Formula & Space group & Case & Functional & Remark & Result \\
\hline
trigonal CrCdInF6 & P312 & - & HSE06 & - & average volume per atom 17.9 Å^3/atom \\
tetragonal Mg3GeS4 & I-42m & - & SevenNet-0 (machine-learned potential) & doubtful: the cell is unstable against strain in DFT & C44 2.15 GPa; Poisson's ratio (Hill) 0.449; longitudinal wave velocity of the polycrystalline aggregate 4.627 km/s; polycrystalline transverse sound velocity 1.411 km/s; Debye temperature from elastic wave velocities 164.9 K \\
monoclinic Pb2PtSeS2 & C2/c & - & PBEsol & - & formation energy from the elements -0.33 eV atom⁻¹ \\
Cs5K3S2Se2 & Cm & +2.4% uniaxial strain along [100] & r2SCAN & - & average volume per atom 43.9 Å^3/atom \\
rhombohedral ThCdNAs & R-3m & under uniaxial strain of +1.5% in the [11-20] direction & revPBE0+SOC & - & calculated minimum direct band gap 1.810 eV; strain-induced change in total energy 1.772 meV atom⁻¹; uniaxial stress σ (positive in tension) 1.798 GPa \\
hexagonal TiNb2AlC2 & P63/mmc & - & rev-vdW-DF2 & - & DOS within ~0.4 eV of E_F 0.308 states/eV per atom \\
tetragonal KVF2Cl2 & P4/mmm & - & HSE03 & without LO-TO splitting & ω_max(Γ) 447 cm^-1 \\
orthorhombic SnPtSe4 & Imma & - & r2SCAN & - & electron effective mass m* 0.36 m₀ \\
orthorhombic VIr5 & Cmmm & - & r2SCAN & - & DOS within ~0.2 eV of E_F 0.602 states/eV per atom \\
hexagonal Li5Pd & P-62m & fixed Mg5Pd cell & r2SCAN & - & lowest Γ-point phonon frequency excluding acoustic modes (imaginary reported as negative) 70.43 cm^-1 \\
hexagonal BaAsSi & P-6m2 & - & SCAN & - & formation energy from the elements -0.56 eV atom⁻¹ \\
tetragonal SiNbC2 & I41/amd & - & HSE06 & - & calculated E_gap 0.00 eV \\
rhombohedral Sr4As2HBr & R-3m & - & optB88-vdW & - & hole effective mass (harmonic mean over directions) 0.765 m₀; G_Hill 15.76 GPa; Young's modulus E in the Hill approximation 39.45 GPa; C11 57.61 GPa; C12 24.24 GPa \\
hexagonal Sr3Si5 & P-62m & - & PBEsol & - & lowest Γ-point phonon frequency excluding acoustic modes (imaginary reported as negative) 108.4 cm^-1; phonon-limited basal-plane resistivity at 300 K 89.39 uOhm cm; phonon-limited electrical resistivity ρ_c at 300 K 93.20 uOhm cm; EPC constant λ 0.541; electron mean free path (EMFP) at 300 K 4.236 nm \\
AgCN & P6mm & - & evGW0@r2SCAN & - & calculated minimum direct band gap 3.818 eV \\
cubic Ti3Zn & Pm-3n & - & PBEsol & - & DOS within ~0.2 eV of E_F 1.013 states/eV per atom; G_Hill 71.09 GPa; Young's modulus E in the Hill approximation 178.8 GPa; C11 238.6 GPa; C12 65.26 GPa; C44 62.25 GPa \\